First-principles data

According to r²SCAN+rVV10, the reaction O-H* + AlEt3 → O-AlEt2* + C2H6 (first ligand exchange) on hydroxylated m-HfO₂(001) (7.6 bridging OH nm⁻²) (1.06 nm² cell) has a final length of the Al-O bond formed in the reaction of 1.82 Å.